Simulation summary

Zr2TiNi9 in #123 by BLYP (remark: doubtful: the average over energy may be far from the value at the Fermi level itself, and can even change the other way) → density of states within about 0.4 eV of the Fermi level 0.967 states/eV per atom